| crystal | system | method | remark | result |
|---|---|---|---|---|
| a-InGaZnO (In:Ga:Zn = 5:1:3) | O atom (bonded to 4 In; 3.14 Å from the defect) at interstitial H (charge -1; as a hydroxyl; nearest metals Zn at 2.4 Å, In at 2.6 Å, In at 2.7 Å, In at 2.7 Å and In at 2.8 Å) | LAK on r2SCAN geometries | such values missed their lab check; a learned potential made the glass; it may ionize in a larger cell; metals trap two of the electrons, and in HSE06 such forms are almost never as stable as charge +1; the sign means little, as η is near 1 | ¹⁷O NMR quadrupolar coupling parameter C_Q 2.54 MHz |
| N dangling bond (backed by two Si) with S in place of the N near the interface of Si3N4 on Si(001) | 0.6 Å into the a-Si<sub>3</sub>N<sub>4</sub> from interface 2 | HSE06 hybrid DFT | one site in one model | total spin magnetic moment (q = 0) 0.00 μB; nearest-neighbour distance of the S atom (S–Si), q = 0 2.052 angstrom; net atomic charge on the S atom from IAO population analysis, charge state 0 -0.37 e |